Calculated properties

At the r²SCAN level, the (010) facet of orthorhombic YPd5Ag2Hg2 [Cmmm] shows a workfunction of 4.2 eV. According to r²SCAN, the (31-1) facet of monoclinic Pd5Pb3 [C2/c] has a workfunction of 4.2 eV.